We ran a collision-limit estimate on ωB97M(2)//PBE0-D3(BJ) with Lindemann falloff on the gas-phase reaction SiBr2I2 → SiBrI2 + Br (remark: not checked against measurements) and found that its log₁₀ kub (s⁻¹), upper bound at T = 300 °C and p(N2) = 100 Pa is -16.1.
We ran rev-vdW-DF2//r2SCAN+rVV10 on the reaction In(CH3)3(g) + NH2* → NH(In(CH3)2)* + CH4(g) (exchange with a surface group; the two bonds swap partners) at a surface Al atom on otherwise unpassivated AlN(10-10) surface (a neighbouring N bears H, 1.23 nm² cell) (remark: not checked against measurements; other bonds change too; the reference surface relaxed to a lower form; the surface rearranged as it relaxed) and found that its reaction energy from separated reactants to separated products is -1.48 eV, its pre-desorption reaction energy, from separated reactants to adsorbed products is -1.71 eV and its desorption energy of the volatile product is 0.22 eV.
We ran HSE on titanium incorporated on the hafnium sublattice (Ti(Hf)) in m-HfO2 (charge -1, spin 1/2, about C1 symmetry, nucleus: Hf with 7 O at 2.04 to 2.29 Å, 3.22 Å from the atom with the most spin) (remark: hardly checked against measurements for such a metal; the isotropic part lacks core polarization) and found that its smallest-magnitude principal value of the ¹⁷⁷Hf hyperfine tensor is 3.75 MHz, its hafnium-177 hyperfine interaction tensor eigenvalue with the middle absolute value is 4.02 MHz and its hafnium-177 hyperfine interaction tensor eigenvalue farthest from zero is 4.43 MHz.
When V on W's site at the top of the slip by 1/2[1-11] on (110) in W (Im-3m, cubic) is calculated with RPBE on r2SCAN geometries (remark: not checked against measurements), the ΔE_seg (site adjacent to the fault plane, nearest position, negative = segregation favored) is 0.051 eV and the ΔE_seg (most favorable site near the fault, negative = segregation favored) is 0.022 eV.
We ran optB88-vdW//r2SCAN+rVV10 on the reaction C2H5S* → C2H5* + S* at a full inhibitor layer of diethyl sulfide (bound by Et2S → C2H5S* + C2H5*; 2.6 per nm²) on clean Mo(110) surface (1.54 nm² cell) (remark: r2SCAN+rVV10 missed its lab check on layers' densities and losses; other bonds change too; the reference surface relaxed to a lower form) and found that its energy barrier is 0.41 eV.
When a Si atom (bonded to N and 3 C) of intact adsorbed trimethyl(pyrrolidino)silane on Al2O3 (amorphous, 7.2 surface OH per nm²) (coverage 0.90 per nm²) is calculated with r2SCAN on r2SCAN+rVV10 geometries (remark: one small patch, and a learned potential made the glass; the surface is metastable, as it has a lower form; a bond of the surface opens), the ground-state q_Bader(Si) is 2.85 e, the net Bader charge of the core-ionized silicon atom, core-hole charge included is 2.05 e and the Bader electron gain ΔN of the adsorbate in response to core ionization (overestimates the transferred charge) is 0.10.
When the elementary step RuH2(PF3)2* → RuH(PF3)2* + H* on the Ru/Si-terminated (110) surface of RuSi in the CsCl structure type is calculated with rev-vdW-DF2, the dTS(Ru-H), breaking bond is 2.62 Å, the abs(ν_imag) at the TS, rigid slab is 164 cm⁻¹, the net adsorbate charge at the transition state from Bader analysis is -0.38 e and the zero-point energy correction to the forward activation energy is 0.01 eV.
We ran transition-state theory on rev-vdW-DF2//r2SCAN+rVV10 on the reaction O-H* + HfI4 → O-HfI3* + HI at a full inhibitor layer of (dimethylamino)trimethylsilane (bound by SiMe3(NMe2) + H* → SiC3H9* + C2H7N; 2.8 per nm²), less one molecule per cell, on a-SiO2 with an OH site density of 4.1 sites/nm² (1.45 nm² cell, gas at 10 Pa) (remark: not checked against measurements; one patch of a glass that a learned potential made; the slab has a lower form; with estimated vibrations) and found that its log10(net TOF / s⁻¹) at 150 °C, without competing reactions is -2.2, its log10(net TOF / s⁻¹) at 250 °C, without competing reactions is -2.1 and its log10(net TOF / s⁻¹) at 350 °C, without competing reactions is -1.9.
When Zn and Hf co-doped wurtzite AlN (8.33% and 8.33% of cation sites, respectively) ((0001) film at +2% biaxial strain, one quasi-random Al40Zn4Hf4N48 cell) is calculated with LDA (remark: the same calculation in r2SCAN+rVV10 missed its lab check), the ion-clamped dielectric constant perpendicular to c is 4.98 and the high-frequency dielectric constant parallel to the c axis is 5.29.
When an ordered monolayer of the carboxylic acid C12H24O2 (R-COOH → RCOO* + ½ H2, R = undecyl) on bare Cu(100) surface (5.26 molecules per nm², 2 per cell) is calculated with rev-vdW-DF2 (remark: this kind of calculation missed its lab check; such changes were mostly too negative), the work function change upon coating is -0.92 eV.
When hexagonal wurtzite AlN containing indium on 16.7% of cation sites, arranged as whole columns along [0001] (stress-free, Al40In8N48 cell, single domain) is calculated with LDA (remark: not checked against measurements), the stiffness matrix element C11 is 359 GPa, the stiffness matrix element C12 is 139 GPa, the stiffness matrix element C13 is 109 GPa, the stiffness matrix element C33 is 354 GPa and the stiffness matrix element C44 is 100 GPa.
When an isolated pair of neutral Kr and Au atoms (lowest electronic state found, head-on collision, by centre-of-mass energy) is calculated with scalar-relativistic ωB97M-V (remark: not checked against measurements), the classical turning point at 1000 eV is 0.707 Å and the classical turning point at 3000 eV is 0.517 Å.
We ran r²SCAN on manganese incorporated on the zinc sublattice (Mn(Zn)) in ZnInGaO4 (R3m, rhombohedral) and found that its QTAIM charge of the Mn atom with the defect in the +3 charge state is 2.02 e, its QTAIM charge of the Mn atom with the defect in the +2 charge state is 1.93 e, its QTAIM charge of the Mn atom with the defect in the +1 charge state is 1.77 e and its QTAIM charge of the Mn atom with the defect in the 0 charge state is 1.47 e.
When gaseous SiCl2(OMe2) (name: dichloro(dimethyl ether)silicon) is calculated with ωB97M-V without VV10//ωB97X-D3(BJ) (remark: not checked against measurements), the rotationally averaged electronic polarisability in the static limit is 13.6 Å3.
When an O atom (bonded to 3 In and 1 Zn; 3.46 Å from the defect) at an O vacancy holding one H (charge -1; as H on metal; the missing O was bonded to 2 In, 1 Ga and 1 Zn; nearest metals Zn at 1.8 Å, In at 1.8 Å, Zn at 2.5 Å, In at 2.7 Å and In at 3.5 Å) in amorphous In-Ga-Zn oxide (In:Ga:Zn = 4:1:1) is calculated with HSE06 on r2SCAN geometries (remark: such values missed their lab check; a learned potential made the glass; it may ionize in a larger cell; metals trap two of the electrons, and in HSE06 such forms are almost never as stable as charge +1), the ¹⁷O quadrupole coupling C_Q (eQV_zz/h) is 2.71 MHz.
We ran r2SCAN+rVV10 on near-interface trivalent silicon (two N back bonds, one O back bond), Si2N2O on Si(001) (3.4 Å into the amorphous Si2N2O from interface 2, total charge 0, reaction: Si-H + HF → Si-F + H2) (remark: one path at one site in one model; not checked against measurements) and found that its ETS − [E(neutral passivated site) + E(HF, gas)] is 1.28 eV, its energy of the final state with respect to the neutral passivated site alone and a free HF molecule is -0.91 eV and its reaction energy referenced to isolated reactants, with the products fully separated is -1.06 eV.
When the reaction MoO2Cl(NH2)(g) + e⁻ → MoOCl(NH2)⁺(g) + O⁻(g) + e⁻ is calculated with CCSD(T)//ωB97X-D3(BJ) (remark: not checked against measurements; some of this molecule's thresholds have a large triples correction), the thermochemical threshold Eth(0 K) is 13.15 eV.
When BH3 on Ir(111) with one fcc-hollow O per four surface Ir atoms in a (2×2) arrangement (coverage 0.98 per nm², intact) is calculated with rev-vdW-DF2 (remark: not checked against measurements; at best metastable, as a reacted form is lower in r2SCAN+rVV10), the adsorption energy referenced to half a gas-phase B2H6 molecule is -0.59 eV.
When B on Ga's site next to a vacancy of Ga in wurtzite GaN (P63mc) (charge 0, spin 3/2, about C1 symmetry, nucleus: Ga with 4 N at 1.93 to 1.99 Å, 1.99 Å from the atom with the most spin) is calculated with PBEsol on HSE06 geometries, the CQ(⁶⁹Ga) is 14.7 MHz and the Voronoi spin population of the atom is -0.004 electrons.
When a dangling bond on a Si atom with two Si-Ge bonds and one Si-Si bond near the interface of a HfO2/SiO2 gate stack on Si0.75Ge0.25(001) pseudomorphically strained to Si (0.6 Å into the Si0.75Ge0.25 from interface 4, the lower (001) face of Si0.75Ge0.25 against SiO2, total charge 0, reaction: Si-H + NH3 → Si-NH2 + H2) is calculated with RPBE (remark: one path at one site in one model; the bonds that change differ from those named; an end point may not be fully relaxed; more than one step, with one saddle converged; the path dips below its end; not checked against measurements), the energy of the transition state relative to the final state is 0.65 eV.
We ran PBEsol on HSE06 geometries on a vacancy of N next to a vacancy of Si in beta-Si3N4 (P63/m) (charge +1, spin 1, on the N site with 3 Si at a mean 1.73 Å, about C1 symmetry, nucleus: Si with 4 N at 1.69 to 1.74 Å, 1.69 Å from the atom with the most spin) (remark: the isotropic part lacks core polarization) and found that its ²⁹Si a_iso is 9.53 MHz and its axial spin-dipolar term b of the ²⁹Si A-tensor (A∥ = a_iso + 2b) is -1.12 MHz.
When aqueous Si–Cl bond cleavage in SiCl2(OH)-Cl by H2O with the assistance of HF (3 further explicit waters, etchant at 1 mol/L, associative path) is calculated with LC-ωPBE-D3(BJ)/SMD//B3LYP-D4 (remark: this method missed its lab check), the ΔG(separated reactants → reactant complex) at 25 °C is 26.8 kJ mol⁻¹, the G(TS1) − G(separated reactants) for Si–O bond formation with H transfer at 25 °C is 51.9 kJ mol⁻¹, the ΔG of the first intermediate (adduct) vs. separated reactants at 25 °C is 33.6 kJ mol⁻¹, the ΔG(TS2, 2 H transfers) vs. separated reactants at 25 °C is 35.9 kJ mol⁻¹, the Gibbs energy ΔG of the 2nd intermediate (addition complex) relative to the infinitely separated reactants at 25 °C is 19.0 kJ mol⁻¹ and the free energy of the third transition state (Si-Cl bond breaking with hydrogen transfer) with respect to the isolated reactants at 25 °C is 31.7 kJ mol⁻¹.
When the first intermediate in the aqueous cleavage of the Si-O bond of SiF2-O in the ring SiF2O(SiH2O)2 (a cluster model of strained SiO2) by water (helped by H3PO4) (3 further explicit waters, etchant at 1 mol/L, associative path; at this point: adduct) is calculated with ωB97M-V/SMD//B3LYP-D4, the Wiberg bond order (WBO) of the silicon–oxygen bond to the leaving group is 0.55, the IAO charge on the central Si atom is 1.98 e and the IAO charge q(O) of the leaving atom is -1.01 e.
When an O atom (bonded to 1 In and 3 Zn; 3.94 Å from the defect) at an O vacancy (charge +2; the missing O was bonded to 1 In, 1 Ga and 2 Zn; nearest metals Zn at 2.3 Å, In at 2.7 Å, Zn at 2.7 Å, Ga at 2.9 Å and Ga at 3.3 Å) in amorphous In-Ga-Zn-O (In:Ga:Zn = 3:1:2) is calculated with r²SCAN (remark: not checked against measurements; a learned potential made the glass; without the cell's charged background, about 0.2 eV higher per unit of positive charge; with the core hole its sign may differ), the O 1s BE shift (initial state only) vs. mean O BE of the defect-free film is 0.11 eV and the initial-state oxygen 1s core-electron binding energy minus that of the same atom without the defect is 0.09 eV.